Computed values

Calculations on the reaction CH3C(CH3)NCCH3* → CH3C(CH2)NCCH3* + H* on Si-terminated CoSi2(111) with optB88-vdW//rev-vdW-DF2 (remark: the same calculation in rev-vdW-DF2 missed its lab check) yield an activation barrier from the adsorbed reactant of 0.93 eV.

Calculations on the reaction Ti(CH3CH(CH2)CH3)CpCl2* → Ti(CH3C(CH2)CH3)CpCl2* + H* on Al-terminated γ-TiAl(110) with RPBE//rev-vdW-DF2 (remark: may include the slab's own magnetism; the barrier may be too low, as DFT didn't follow the whole path; the barrier may be far too high, as the path may not begin at the reactant's lowest pose) yield an activation barrier from the adsorbed reactant of 0.81 eV.

With optB88-vdW//rev-vdW-DF2, we obtain for *SiF2N(CH3)2 → *N(CH3)2 + *SiF2 on the Si-terminated (112) facet of tetragonal-phase MoSi2 (remark: the same calculation in rev-vdW-DF2 missed its lab check) an activation barrier from the adsorbed reactant of 0.65 eV.

Calculations on MoO(OH)* → Mo(OH)* + O* on the Mo/N-terminated β-Mo2N(001) surface with optB88-vdW//rev-vdW-DF2 (remark: the same calculation in rev-vdW-DF2 missed its lab check) yield an activation barrier from the adsorbed reactant of 1.88 eV.

With r²SCAN+rVV10//rev-vdW-DF2, we obtain for the reaction TiH* → Ti* + H* on N/Ti-terminated TiN(100) (remark: the same calculation in rev-vdW-DF2 missed its lab check) an activation barrier from the adsorbed reactant of 1.20 eV.

With rev-vdW-DF2, we obtain for the reaction Ru(dmbd)(CO)3* → Ru(dmbd)(CO)2* + CO* on Ru(0001) precovered with 7.5 NH per nm² (1.59 nm² cell, dmbd: 2,3-dimethylbutadiene) (remark: this method missed its lab check on clean surfaces' barriers) an activation barrier from the adsorbed reactant of 0.14 eV, an energy of the transition state relative to the gas-phase reactant of -2.82 eV and an energy of the transition state less that on the clean surface, both relative to the gas of 0.75 eV.

Calculations on the reaction AlH(N(CH3)2)2* → AlH(N(CH3)2)* + N(CH3)2* on Al-terminated Al3Ti(110) with optB88-vdW//rev-vdW-DF2 (remark: the same calculation in rev-vdW-DF2 missed its lab check) yield an activation barrier from the adsorbed reactant of 1.03 eV and an energy of the transition state relative to the gas-phase reactant of -1.77 eV.

Calculations on bromine transfer from adsorbed SiBr2 to the Si-terminated TiSi(210) surface (b < c < a setting) to form adsorbed SiBr with rev-vdW-DF2 (remark: this method missed its lab check) yield an activation barrier from the adsorbed reactant of 0.13 eV and an energy of the transition state relative to the gas-phase reactant of -2.58 eV.